Computed values

Formula; Case; Method; Remark; Oxygen-17 quadrupole coupling constant (QCC) [MHz]; net spin within the atom's Voronoi cell [electrons]
ferroelectric orthorhombic HfO2; Y_Hf–C_O, charge 0, spin 1/2, on the O site with 4 Hf at a mean 2.18 Å, about C1 symmetry, nucleus: O with 1 C at 1.44 Å and 4 Hf at 2.16 to 2.74 Å, 1.44 Å from the atom with the most spin; r2SCAN on HSE06 geometries; the electron may be partly the host's own; -7.81; 0.101